Calculated properties

- elementary step *SiHF → *SiH + *F on the Si/Ti-terminated (131) facet of TiSi2 (C54 structure, a < b < c): harmonic transition-state theory on optB88-vdW//rev-vdW-DF2 (remark: the same calculation in rev-vdW-DF2 missed its lab check on barriers; the saddle is mainly another motion than the bond's breaking) log10 of the forward rate constant in s⁻¹ (200 °C) 10.8, log10 of the forward rate constant in s⁻¹ (300 °C) 11.1, log10 of the forward rate constant in s⁻¹ (400 °C) 11.4, log10 of the backward rate constant in s⁻¹ (300 °C, per site at unit coverages) 4.4